First-principles data

Task: estimate the r²SCAN result for Ag3ClI2 (space group Imm2).
Answer: hole mass (harmonic mean over directions) 0.598 m_e, shear modulus (Hill average) 3.81 GPa, Young's modulus (Hill average) 10.95 GPa, Poisson's ratio (Hill average) 0.439 and longitudinal speed of sound in a polycrystal 2.579 km/s

Task: estimate the r²SCAN result for ScBiO3 (space group Cc) (-0.75% uniaxial strain along [001]) (remark: doubtful).
Answer: hole mass (harmonic mean over directions) 1.632 m_e

Q: What does GGA-PBEsol give for ScInAlN3 (space group P3m1) (-1.2% uniaxial strain along [0001])?
A: The hole mass (harmonic mean over directions) is 0.531 m_e, the energy relative to the unstrained cell is 0.770 meV/atom and the uniaxial stress, positive in tension is -1.444 GPa.

Task: estimate the DFT-LDA result for CsRbReO4 (space group I-4) (remark: doubtful: the gap is so narrow that the bands may be inverted).
Answer: hole mass (harmonic mean over directions) 6.329 m_e

Q: What does r²SCAN give for SnTiO3 (space group Amm2)?
A: The hole mass (harmonic mean over directions) is 0.485 m_e.

Task: estimate the GGA-PBEsol result for Pb5Ge3O8 (space group I4mm).
Answer: hole mass (harmonic mean over directions) 1.377 m_e and median energy of the optical transitions 4.524 eV

Task: estimate the GGA-PBEsol result for tetragonal calcium titanate (+2.4% uniaxial strain along [100], other dimensions held) (remark: doubtful).
Answer: hole mass (harmonic mean over directions) 1.939 m_e

Q: What does r²SCAN give for Ti5Pt4NiGe5 (space group R3m) (at 3 GPa)?
A: The hole mass (harmonic mean over directions) is 0.746 m_e.

Task: estimate the AM05 result for Sr2AlNbO6 (space group Fm-3m) (+1.5% biaxial strain in the (001) plane) (remark: doubtful).
Answer: hole mass (harmonic mean over directions) 1.166 m_e

Q: What does SCAN give for Kr (krypton) (space group Fm-3m) (+2% biaxial strain in the (111) plane)?
A: The hole mass (harmonic mean over directions) is 2.920 m_e.

Task: estimate the r²SCAN result for ordered In0.5Ga0.5BAs2 (space group P1).
Answer: hole mass (harmonic mean over directions) 0.140 m_e

Q: What does GGA-PBEsol give for CaBiO3 (space group R-3)?
A: The hole mass (harmonic mean over directions) is 1.432 m_e and the median energy of the optical transitions is 3.954 eV.